DFT results

compound; symmetry; system; method; remark; result
Ir6Ba7O19(111) surface; C2/m, No. 12; -; r²SCAN; -; surface energy σ 0.84 J m⁻²
AlZnSbTe; R3m, No. 160; start: r²SCAN; G0W0 from r2SCAN; -; "minimum direct G0W0 band gap (r2SCAN starting point) 2.29 eV; smallest vertical gap minus band gap by single-shot GW on r2SCAN orbitals 0.00 eV"
WC-type HfS(10-12) surface; -; -; r2SCAN+rVV10; -; surface energy σ 2.01 J m⁻²
InBi3Te6(0001) surface; R3m, No. 160; -; r2SCAN+rVV10; from the mean of two unlike faces; "semilocal electron affinity χ = E_vac − EC 5.00 eV; semilocal IP 5.29 eV"